| compound | space group | case | functional | result |
|---|---|---|---|---|
| BaZnOS | Cmcm | - | DFT-r2SCAN | E_f -2.05 eV atom⁻¹ |
| Ba2ZnTeO6 | Fm-3m, #225 | - | DFT-HSE06 | calculated direct gap E_g^dir 2.71 eV |
| Sr8Mn8O21 | P2/m | - | r²SCAN+U | cell volume per atom 12.2 Å³ per atom |
| RbNaBa2F6 | P2_1/c, #14 | - | DFT-r2SCAN | magnetic moment 0.00 μB/atom |
| Na2Pt2O3 | P4_12_12, #92 | N dopant on an O site (N_O) | DFT-r2SCAN | room-temperature linewidth of the acceptor emission band 0.38 eV; defect Huang-Rhys factor S 5.8 |
| LiHfGe | P4/nmm, #129 | (001) surface | DFT-PBE | WF 2.23 eV |
| LaLuBr2F4 | R3m, #160 | - | r²SCAN+D3 | calculated band gap E_g 4.57 eV |
| MoS2: monolayer MoS2 with 1 H added and 3 Mo removed, structure 516112 | - | - | PBEsol | energy relative to the starting structure -2.77 eV |